Simulation summary

* B-Nb₂O₅, H in an interstitial position (Hᵢ), μi = μi(pure element) for every species: rev-vdW-DF2 with HSE06 band edges (remark: a lower state may be missing; not checked against measurements) formation energy (EF = Eg/2) -1.07 eV, thermodynamically stable charge state at EF = E_VBM + Eg/2 1 e